Simulation summary

InGaZnO4 with an amorphous structure, Zn atom (bonded to 3 O; to 4 O without the defect; 2.11 Å from the defect) at an O vacancy (charge 0; the missing O was bonded to 2 Ga and 1 Zn; nearest metals Ga at 1.1 Å, Zn at 2.1 Å, Ga at 2.8 Å, Ga at 3.0 Å and Ga at 3.2 Å) by r²SCAN (remark: not checked against measurements; a learned potential made the glass; with the core hole its sign may differ) -> Zn 1s BE shift (initial state only) vs. mean Zn BE of the defect-free film 0.62 eV, Zn 1s BE shift (initial state only, same atom, defective minus pristine) 0.35 eV
amorphous Ga-Zn-O with Ga:Zn = 1:5, Zn atom (bonded to 4 O; 3.33 Å from the defect) at an O vacancy (charge 0; the missing O was bonded to 1 Ga and 3 Zn; nearest metals Zn at 1.3 Å, Zn at 1.6 Å, Zn at 1.8 Å, Ga at 2.3 Å and Zn at 3.3 Å) by r²SCAN (remark: not checked against measurements; a learned potential made the glass; with the core hole its sign may differ) -> Zn 1s BE shift (initial state only) vs. mean Zn BE of the defect-free film -0.23 eV, Zn 1s BE shift (initial state only, same atom, defective minus pristine) 0.08 eV